DFT (LDA) run on (10-11)-oriented LaAg35 surface (P-6m2) finished: surface formation energy = 1.21 J/m^2